With r2SCAN, we obtain for Ti5B2P [I4/mcm] a DOS at the Fermi level of 0.67 per eV per atom.
Calculations on Au₂SnAs [R3̄m] with r2SCAN yield a DOS at the Fermi level of 0.42 per eV per atom.